ordered MgS0.4Se0.4Te0.2 (space group Imm2) by SevenNet-l3i5 (machine-learned potential) → bulk modulus 45 GPa
AgTl (space group P4/mmm) by r²SCAN (remark: doubtful: it relaxed to a cell whose proportions differ from the given one's by over 8%) → bulk modulus 48 GPa
Ca2MgPbGe2 (space group I-4) by MACE-MPA-0 (machine-learned potential) → bulk modulus 37 GPa
SnGe2N4 (space group Imma) by GGA-PBEsol → bulk modulus 206 GPa